Calculations on SmLu2Pd2 (space group R-3) (compare: mixture) with PBEsol against the same mixture yield an energy above the competing phase assemblage at the GGA-PBEsol level of 53 meV per atom.